First-principles data

According to HSE, AgFPbSe [P4/nmm, no. 129] has a calculated lowest direct bandgap of 2.401 eV.

At the GGA-PBEsol level, Pb2Mg6Se4Te3S [Fmm2] (-3% biaxial strain in the (001) plane, other dimensions held) shows a calculated lowest direct bandgap of 1.216 eV.

According to HSE, CdMgSe<sub>3</sub>Zn [P6<sub>3</sub>mc, no. 186] (at 6 GPa) has a calculated lowest direct bandgap of 2.353 eV and a directionally averaged hole effective mass (harmonic mean) of 0.512 mₑ.

According to PBE0, FeGaAl [I4mm] (at 2 GPa) has a calculated lowest direct bandgap of 2.151 eV.

According to HSE, cubic double perovskite strontium aluminum niobate (+2.4% [111] uniaxial strain) has a calculated lowest direct bandgap of 4.510 eV, an E<sub>strain</sub> of 6.418 meV atom⁻¹ and a σ (uniaxial, tension positive) of 7.244 GPa.

At the DD-RSH-CAM level, Bi<sub>2</sub>InLaO<sub>6</sub> [R3, no. 146] shows a calculated lowest direct bandgap of 4.847 eV and a median optical excitation energy of 8.175 eV.

According to HSE06+D3, arsenic trioxide [R3m, no. 160] (uniaxial strain ∥ [1-100]: -3%, transverse dimensions constant) has a calculated lowest direct bandgap of 4.938 eV, a directionally averaged hole effective mass (harmonic mean) of 1.119 mₑ, an E<sub>strain</sub> of 9.328 meV atom⁻¹ and a σ (uniaxial, tension positive) of -5.165 GPa. Measurements on unstrained As2O3 (monoclinic, P21/c) find a band gap of 4.0 eV.

According to HSE, K6GaBAs4 [C2] has a calculated lowest direct bandgap of 2.050 eV and a directionally averaged hole effective mass (harmonic mean) of 1.306 mₑ.